Simulation summary

PET-OMAD-S+D3(BJ) (machine-learned potential) gives montroydite (HgO) [Pnma] (+2% biaxial strain in the (001) plane) a lowest Γ-point phonon frequency excluding acoustic modes (imaginary reported as negative) of 37.35 cm⁻¹.